Calculated properties

According to LDA, GST225 (Ge2Sb2Te5) (space group No. 8) has a calculated band gap Eg of 0.00 eV. As measured, Ge2Sb2Te5 (hexagonal) has an optical gap of 0.5 eV (indirect, r = 2, approximate, Tauc plot).

At the HSE06@PBE level, the (001) face of orthorhombic barium dichloride (9.4 Å film) shows an ionization potential of 7.83 eV.

At the AM05 level, the (010) face of ZnSiPAs (space group No. 9) (3.9 Å film) shows a calculated direct band gap of 1.324 eV.

According to PBE+D3(BJ), a sheet of beta-GaS (space group P63/mmc) (3 layers) has a cleavage energy Ecl of 0.31 J m-2.